When Ir4ThCsGe4 (space group P4mm, no. 99) is calculated with r²SCAN, the magnetic moment is 0.00 μB/atom.
We ran r2SCANh on FeKSi3O8 (space group P-1, no. 2) and found that its magnetic moment is 0.00 μB/atom.
We ran r²SCAN on Ru2MnPa (space group R-3m, no. 166) and found that its magnetic moment is 1.13 μB/atom.
We ran r²SCAN on TlScGeS4 (space group P21) and found that its magnetic moment is 0.00 μB/atom.
When Be3Ge2SiAs6 (space group Fdd2, no. 43) is calculated with r²SCAN, the magnetic moment is 0.00 μB/atom.
When ordered K1.5Na1.5Be2ZnP3 (space group C2/m, no. 12) is calculated with r²SCAN, the magnetic moment is 0.00 μB/atom.
When GaSr4NaAs2Te3 (space group P2_1/c, no. 14) is calculated with r2SCAN+rVV10, the magnetic moment is 0.00 μB/atom.
When SmAgTe2 (space group Pnma) is calculated with r2SCAN+rVV10 (remark: 4f moments left out), the magnetic moment is 0.00 μB/atom.
When Co3Fe4Si (space group R-3m, no. 166) is calculated with r²SCAN, the magnetic moment is 1.89 μB/atom.
We ran r²SCAN on TaBe3N3 (space group P6_3/mmc, no. 194) and found that its magnetic moment is 0.00 μB/atom.
We ran r²SCAN on Pd7Ni21B (space group R-3, no. 148) and found that its magnetic moment is 0.59 μB/atom.
We ran HSE06 on thoreaulite (Ta2SnO6) and found that its magnetic moment is 0.00 μB/atom.
We ran r2SCANh on Zn20Al19As18P3S20 (space group Cm) and found that its magnetic moment is 0.00 μB/atom.
When LiZn2InSeS3 (space group Pmn21) is calculated with r2SCAN+rVV10, the magnetic moment is 0.00 μB/atom.
When ordered BeSe0.75S0.25 (space group I-42m, no. 121) is calculated with HSE06, the magnetic moment is 0.00 μB/atom.
We ran r²SCAN on Ag6Ba12Na (space group Im-3, no. 204) (remark: the magnetic order is undecided) and found that its magnetic moment is 0.04 μB/atom.
We ran r²SCAN on NpRb2O4 (space group I4/mmm, no. 139) and found that its magnetic moment is 0.00 μB/atom.
We ran HSE06 on Co2SrO4 (space group Pmmn, no. 59) and found that its magnetic moment is 0.00 μB/atom.
We ran r²SCAN on Ti6BaO12 (space group R-3, no. 148) and found that its magnetic moment is 0.11 μB/atom.
When ordered PdSb0.5AsP0.5 (space group P2/c, no. 13) is calculated with r²SCAN, the magnetic moment is 0.00 μB/atom.
We ran r²SCAN on MoTa10B4C9 (space group P-3m1, no. 164) and found that its magnetic moment is 0.00 μB/atom.
When Cd5Mg17CuTlS24 (space group P1, no. 1) is calculated with r2SCANh, the magnetic moment is 0.00 μB/atom.
When UCoGeH2 (space group P63/mmc) is calculated with PBEsol (remark: the magnetic order is undecided), the magnetic moment is 0.25 μB/atom.
In experiments on Fe0.625Ni0.375 (alloy), the saturation moment per atom is 1.914 μB (2 K, mean moment, mainly fcc). When Ni3Fe5 (space group P4/mmm, no. 123) is calculated with r²SCAN, the magnetic moment is 1.96 μB/atom.
We ran r²SCAN on GaZn2Li4SbSe2S6 (space group C2, no. 5) and found that its magnetic moment is 0.00 μB/atom.
We ran r2SCAN+rVV10 on OsTeS (space group Pbca, no. 61) and found that its magnetic moment is 0.00 μB/atom.
We ran r²SCAN on SnInTe3 (space group R3m, no. 160) and found that its magnetic moment is 0.00 μB/atom.
We ran HSE06 on Al5H6C3(PO4)5 (space group P21) and found that its magnetic moment is 0.00 μB/atom.
When AlCdMgSi2N5 (space group I-42d, no. 122) is calculated with HSE06, the magnetic moment is 0.00 μB/atom.
When Cs2LiSbCl6 (space group Fm-3m) is calculated with r2SCAN+rVV10, the magnetic moment is 0.00 μB/atom.
We ran r²SCAN on ZnYPO (space group R-3m, no. 166) and found that its magnetic moment is 0.00 μB/atom.
When Ni5MnGe3 (space group P6_3/mcm, no. 193) is calculated with r²SCAN, the magnetic moment is 0.42 μB/atom.